Computed values

Compound & Symmetry & System & Functional & Remark & Defect concentration for a 10% reduction in lattice thermal conductivity at 300 K [cm⁻³] & Defect concentration for a 50% reduction in lattice thermal conductivity at 300 K [cm⁻³] \\
\hline
rutile SnO$_2$ & P4$_2$/mnm & Mg replacing Sn, charge -1, 1 unpaired electron, no free-carrier scattering, averaged over directions & PBEsol (partly with r²SCAN force constants) + T-matrix and Boltzmann transport & the same calculation in r2SCAN missed its lab check on dopants that give free carriers; the defect's scattering is probably a little low; leaves out scattering by the defect's spin or reorientation; the change in the bonds probably reaches beyond the atoms calculated; sensitive to a small gap between the defect's levels & 2.1e+19 & 3e+20 \\